a near-interface N dangling bond back-bonded to three Ga for Si<sub>3</sub>N<sub>4</sub> on polar GaN faces (1.0 Å from the Si<sub>3</sub>N<sub>4</sub>/N-face GaN(000-1) interface (interface 2), on the GaN side) was studied in HSE06 (remark: one site in one model; the defect moves or rebonds away from this site; this method failed its lab check on Si and SiC), where its +1/-1 trap level above the GaN valence band edge equals 1.37 eV, its thermodynamic transition level (+1/-1), energy below the conduction band edge of GaN equals 1.84 eV, its (+1/-1) charge transition level above the a-Si<sub>3</sub>N<sub>4</sub> VBM equals 1.09 eV and its trap depth below the conduction band of amorphous Si<sub>3</sub>N<sub>4</sub>, +1/-1 transition equals 3.35 eV.
Within HSE06, a Ga dangling bond (backed by three N) with added OH near the interface of SiO2 on the polar faces of GaN (0.7 Å into the GaN from interface 1, the Ga face, (0001), of GaN against SiO2) (remark: one site in one model; a metastable level; a lower structure may be missing; the passivant also bonds to other atoms; the defect moves or rebonds away from this site; this method missed its lab check) is found to have a +1/0 trap level above the GaN valence band edge of 1.75 eV.
Within TASK, interstitial H near the interface of pseudomorphic Al0.25Ga0.75N on GaN(0001) (5.0 Å into the Al0.25Ga0.75N from interface 1, the Ga face, (0001), of GaN against Al0.25Ga0.75N, bonded to 1 Ga + 1 N at charge +1, bonded to 1 Al + 2 Ga at charge -1) (remark: one site in one model; the same calculation in HSE06 missed its lab check) is found to have a +1/-1 trap level above the GaN valence band edge of 2.39 eV.
O_i near the Al<sub>2</sub>O<sub>3</sub>/GaN(0001) interface (3.1 Å into the amorphous Al2O3 from interface 1, the Ga face, (0001), of GaN against Al2O3, bonded to 2 Al + 1 O at charge 0, bonded to 3 Al at charge -2) was studied in HSE06 (remark: one site in one model; a metastable level; this method missed its lab check), where its 0/-1 trap level above the GaN valence band edge equals 1.29 eV, its thermodynamic transition level (0/-1), energy below the conduction band edge of GaN equals 1.92 eV, its (0/-1) charge transition level above the a-Al<sub>2</sub>O<sub>3</sub> VBM equals 2.04 eV, its trap depth below the conduction band of amorphous Al<sub>2</sub>O<sub>3</sub>, 0/-1 transition equals 3.40 eV, its -1/-2 trap level above the GaN valence band edge equals 0.79 eV and its thermodynamic transition level (-1/-2), energy below the conduction band edge of GaN equals 2.42 eV.